DFT results

When LaMgRhIn3 in Pmma, #51 is calculated with DFT (r2SCAN), the elastic constant (C44) is 49.7 GPa, the elastic constant (C55) is 46.1 GPa and the elastic constant (C66) is 62.1 GPa.
We ran r²SCAN+rVV10 on Y6BiAs3P2 in C2/m, #12 and found that its elastic constant (C46) is -8.9 GPa.
When MgCu2Au2 in C2/m is calculated with DFT (r2SCAN), the elastic constant (C44) is 60.7 GPa, the elastic constant (C55) is 37.8 GPa, the elastic constant (C66) is 47.5 GPa, the elastic constant (C15) is -25.6 GPa, the elastic constant (C25) is -7.0 GPa and the elastic constant (C35) is 18.9 GPa.
When ytterbium thioaluminate in Cccm, #66 is calculated with DFT (r2SCAN), the elastic constant (C11) is 150 GPa, the elastic constant (C12) is 22.9 GPa, the elastic constant (C13) is 24.0 GPa, the elastic constant (C22) is 72.2 GPa, the elastic constant (C23) is 20.4 GPa and the elastic constant (C33) is 78.2 GPa.
We ran r²SCAN+U on NiAsO3 in P1 and found that its elastic constant (C45) is -6.9 GPa, its elastic constant (C46) is 5.7 GPa and its elastic constant (C56) is 6.8 GPa.
We ran DFT (r2SCAN) on defect chalcopyrite cadmium thiogallate and found that its elastic constant (C16) is 2.1 GPa.
We ran r²SCAN+U on Mo9O26 in P2/c, #13 and found that its elastic constant (C44) is 40.9 GPa, its elastic constant (C55) is 59.1 GPa, its elastic constant (C66) is 45.0 GPa, its elastic constant (C15) is -5.3 GPa, its elastic constant (C25) is 0.8 GPa and its elastic constant (C35) is 12.9 GPa.
When NbVO4 in P21/c, #14 is calculated with r²SCAN+U, the elastic constant (C11) is 313 GPa, the elastic constant (C12) is 180 GPa, the elastic constant (C13) is 156 GPa, the elastic constant (C22) is 283 GPa, the elastic constant (C23) is 170 GPa and the elastic constant (C33) is 358 GPa.
When Fr2NbOCl5 in I4mm, #107 is calculated with r²SCAN+rVV10, the elastic constant (C11) is 27.7 GPa, the elastic constant (C12) is 6.5 GPa, the elastic constant (C13) is 10.6 GPa, the elastic constant (C33) is 23.8 GPa, the elastic constant (C44) is 8.7 GPa and the elastic constant (C66) is 4.2 GPa.
When Sc2ZrFe in Cmcm, #63 is calculated with DFT (r2SCAN), the elastic constant (C44) is 27.5 GPa, the elastic constant (C55) is 33.9 GPa and the elastic constant (C66) is 48.7 GPa.
We ran DFT (r2SCAN) on Ca3SeS2 in Immm, #71 and found that its elastic constant (C44) is 33.6 GPa, its elastic constant (C55) is 53.0 GPa and its elastic constant (C66) is 33.8 GPa.
We ran DFT (r2SCAN) on MgZn11Ga in C2/m, #12 and found that its elastic constant (C11) is 93.5 GPa, its elastic constant (C12) is 65.2 GPa, its elastic constant (C13) is 67.7 GPa, its elastic constant (C22) is 124 GPa, its elastic constant (C23) is 63.5 GPa and its elastic constant (C33) is 120 GPa.